Calculated properties

ScFeCo2 [#166] by DFT-PBE -> formation energy -0.05 eV per atom
LiHgP [#216] by DFT-PBE -> formation energy -0.29 eV per atom
Cr4TiCN4 [#156] by DFT-PBE -> formation energy -0.54 eV per atom
ZrTiS3Se [#156] by r²SCAN+rVV10 (remark: doubtful: it includes the strain energy of another functional's geometry) -> formation energy -1.63 eV per atom
YSc3InN5 [#160] by DFT-PBEsol -> formation energy -1.57 eV per atom
GeAs2STe3 [#44] by DFT-PBE -> formation energy 0.08 eV per atom
TaZnB4 [Pmmm] by r²SCAN+SOC (remark: doubtful: it includes the strain energy of another functional's geometry) -> formation energy -0.16 eV per atom
Zn2GeSnO6 [#146] by DFT (LDA) (remark: doubtful: it includes the strain energy of another functional's geometry) -> formation energy -1.86 eV per atom
TaTi3Si4 [#47] by DFT-PBEsol -> formation energy -0.54 eV per atom
SnGeSeTe [#31] by rev-vdW-DF2 -> formation energy -0.27 eV per atom
MoAg [P4/mmm] by DFT (LDA) -> formation energy 0.44 eV per atom
MoAs [P63/mmc] by DFT-PBEsol (remark: doubtful: it includes the strain energy of another functional's geometry) -> formation energy -0.24 eV per atom
VMoGeSi3 [#38] by WC -> formation energy -0.43 eV per atom
Ge2NbAsTe5 [#156] by DFT (LDA) (remark: doubtful: it includes the strain energy of another functional's geometry) -> formation energy -0.07 eV per atom
ordered Si0.5Sn0.5 [#160] by PET-MAD-S 1.6 (machine-learned potential) -> formation energy 0.17 eV per atom
HfAlC2 [#166] by SevenNet-0 (machine-learned potential) -> formation energy -0.26 eV per atom